Q: What does r2SCAN give for an H atom (of a hydroxyl; nearest O at 0.972 and 2.15 Å; its O has Ga at 1.95 Å (which has 4 O), Zn at 2.19 Å (4 O), In at 2.39 Å (6 O)) at interstitial H (charge -1; as a hydroxyl; nearest metals In at 2.5 Å, Ga at 2.5 Å, Ga at 2.6 Å, Zn at 2.6 Å and In at 3.1 Å) in underdense amorphous InGaZnO4 of density 5.53 g/cm³ (remark: such values missed their lab check, which had only other elements; a learned potential made the glass; metals trap two of the electrons, and in HSE06 such forms are almost never as stable as charge +1; includes a lasting rearrangement of the glass)?
A: The quadrupole coupling C_Q of ²H is 0.277 MHz and the field-gradient asymmetry η is 0.03.